- Re$_{2}$HgO$_{8}$ (P$\bar{3}$): r2SCAN+rVV10 E_above_hull 40 meV atom⁻¹, cohesive energy 5.06 eV/atom, density ρ 6.13 g/cm3, formation energy with SOC -1.445 eV/atom; vs experimental value: Re2HgO8 (phase not stated): density = 6.95 g/cm³
- PuAgNaI$_{6}$ (P312): HSE06 theoretical electronic band gap 0.82 eV